Task: estimate the PBEsol result for Fe<sub>2</sub>CoPtNi<sub>2</sub> (P4mm) ((110) biaxial strain, ε = -0.8%) (remark: without LO-TO splitting).
Answer: highest-frequency Γ mode without LO–TO splitting 290 1/cm